GGA-PBEsol gives a random distribution of nitrogen vacancies in tantalum nitride (space group P-6m2, #187) (defect-to-lattice-site ratio 11.8:100, corresponding to 24% of the nitrogen positions) a typical N–N NN distance of 2.86 Å, a typical dNN(N→Ta) of 2.19 Å and a typical Ta–Ta NN distance of 2.85 Å.